Computed values

Mg3Ru (space group P6_3/mmc) by DFT (LDA) -> ΔE_f 0.05 eV atom⁻¹
Ba2SrCaTa2O9 (space group P-3m1) by DFT-r2SCAN -> ΔE_f -3.33 eV atom⁻¹